At the DFT (PBEsol) level, cubic BaTiO3 (Pm-3m) shows a lowest optical phonon at the zone centre (negative if imaginary) of -187.7 cm⁻¹, a mean electronic relative permittivity of 6.727, a long-wavelength refractive index (mean over directions) of 2.594 and a birefringence (extraordinary less ordinary index) of 0.000. As measured, BaTiO3 (Pm-3m) has a refractive index of 2.4 (cubic perovskite, single crystal). As measured, BaTiO3 (P4mm) has an electronic permittivity of 5.76 (square of refractive index). As measured, BaTiO3 (phase not stated) has a size of the birefringence of 0.061 (single crystal, at 546 nm, melt-grown, ferroelectric phase).

At the DFT (PBEsol) level, CsInZnF₆ (P312) shows a lowest optical phonon at the zone centre (negative if imaginary) of 57.24 cm⁻¹.

According to rVV10, C6Al2Cl10N2Te4 (P-1) has a lowest optical phonon at the zone centre (negative if imaginary) of 18.33 cm⁻¹.

At the PET-OMat-S (machine-learned potential) level, LiIBr₂ (R3̄m) shows a lowest optical phonon at the zone centre (negative if imaginary) of 43.71 cm⁻¹.

At the rVV10 level, C₃HClO₃ (P2₁/c) shows a lowest optical phonon at the zone centre (negative if imaginary) of 31.14 cm⁻¹.

According to PET-OMat-S (machine-learned potential), Hg₄P₆N₁₂O (I4̄3m) has a lowest optical phonon at the zone centre (negative if imaginary) of 60.70 cm⁻¹.

At the DFT (PBEsol) level, 36H-SiC (P3m1) (biaxially strained by +0.5% in the (0001) plane) shows a lowest optical phonon at the zone centre (negative if imaginary) of 25.82 cm⁻¹, a mean electronic relative permittivity of 7.203, a long-wavelength refractive index (mean over directions) of 2.684 and a birefringence (extraordinary less ordinary index) of 0.039. Experiment gives unstrained SiC (moissanite, P63mc) a size of the birefringence of 0.043 (synthetic). Experiment gives unstrained SiC (phase not stated) an electronic permittivity of 6.7 (table mostly at 300 K). Experiment gives unstrained SiC (β) a refractive index of 2.63 (red light).

At the SevenNet-l3i5 (machine-learned potential) level, CaZn2O3 (Immm) shows a lowest optical phonon at the zone centre (negative if imaginary) of -123.5 cm⁻¹.

At the SG4 level, BaAg₂ (P6/mmm) shows a lowest optical phonon at the zone centre (negative if imaginary) of 69.91 cm⁻¹.

According to SevenNet-l3i5 (machine-learned potential), IrTaO4 (P2/c) has a lowest optical phonon at the zone centre (negative if imaginary) of 95.01 cm⁻¹.

According to EAM (force field), Co₂Al (P6₃/mmc) has a lowest optical phonon at the zone centre (negative if imaginary) of -107.2 cm⁻¹.

According to PET-OMat-S (machine-learned potential), FeGeAl (I4mm) has a lowest optical phonon at the zone centre (negative if imaginary) of 195.9 cm⁻¹.

At the MACE-MPA-0 (machine-learned potential) level, Sn₂Cd₃Se₄Te (Imm2) shows a lowest optical phonon at the zone centre (negative if imaginary) of -40.23 cm⁻¹.

At the vdW-DF level, CH₄ (I4̄3m) (P = 1.5 GPa) shows a lowest optical phonon at the zone centre (negative if imaginary) of 212.1 cm⁻¹.

According to SevenNet-0 (machine-learned potential), BiTiO3 (P63/mmc) has a lowest optical phonon at the zone centre (negative if imaginary) of 41.17 cm⁻¹.

At the MACE-MPA-0+D3(BJ) (machine-learned potential) level, NpO2F2 (R-3m) (+2% uniaxial strain along [11-20]) shows a lowest optical phonon at the zone centre (negative if imaginary) of 129.0 cm⁻¹.

At the PET-OMat-S (machine-learned potential) level, HfTaNbN₃ (P3m1) shows a lowest optical phonon at the zone centre (negative if imaginary) of 89.23 cm⁻¹.

At the rVV10 level, InSb₃STe₅ (Cm) shows a lowest optical phonon at the zone centre (negative if imaginary) of 31.51 cm⁻¹.

According to DFT (PBEsol), V₃Ru₄Zn (R3̄m) has a lowest optical phonon at the zone centre (negative if imaginary) of 133.8 cm⁻¹.

According to EAM (force field), Fe2Co3PtNi2 (Pmm2) has a lowest optical phonon at the zone centre (negative if imaginary) of 88.10 cm⁻¹.

According to DFT (PBEsol), Ga₂Hf₂O₇ (C2/m) has a lowest optical phonon at the zone centre (negative if imaginary) of -84.60 cm⁻¹, a mean electronic relative permittivity of 4.433 and a long-wavelength refractive index (mean over directions) of 2.105.

At the SevenNet-l3i5 (machine-learned potential) level, LaAuO₃ (Pm3̄m) shows a lowest optical phonon at the zone centre (negative if imaginary) of -193.5 cm⁻¹.

According to N12, LiBa2AuAs2 (P-6m2) has a lowest optical phonon at the zone centre (negative if imaginary) of 61.91 cm⁻¹.

At the DFT (PBEsol) level, Sc5Ag4Si (P4/mmm) shows a lowest optical phonon at the zone centre (negative if imaginary) of 39.32 cm⁻¹.